First-principles data

- wurtzite Al0.75Sc0.25N alloyed with Mg and Hf at 8.33% and 8.33% of the cation sites, respectively, zero stress, single Al28Sc12Hf4Mg4N48 SQS, lowest-energy unconstrained switching path found, 48 f.u. reversed: r2SCAN+rVV10 volume per cation site (at the transition state) 22.42 Å³, c/a ratio (at the transition state) 1.267, calculated band gap (at the transition state) 1.91 eV
- Pca2₁ HfO2 with 6.25% Li on cation sites, compensated by vacancies on 4.69% of O sites, σ = 0, Hf30Li2O61 SQS (one configuration), homogeneous P reversal through P4_2/nmc: r2SCAN+rVV10 (remark: the tetragonal structure is distorted) volume per cation site (at the transition state) 33.20 Å³, calculated band gap (at the transition state) 4.64 eV
- rock salt ZnO with Al on 12.5% of the cation sites and compensating vacancies on 6.25% of the cation sites, stress-free, one quasi-random Zn39Al6O48 cell: r2SCAN+rVV10 volume per cation site 18.74 Å³
- polar Pca2₁ Hf0.5Zr0.5O2 with anion-site N at 3.12% and charge-compensating O vacancies at 1.56% of the O sites, (111) film, -2% biaxial strain, one Hf16Zr16O61N2 SQS: r2SCAN+rVV10 volume per cation site 32.92 Å³, mean polar displacement of the anions from their fluorite sites 0.279 Å, mean in-plane stress (positive if tensile) -7.8 GPa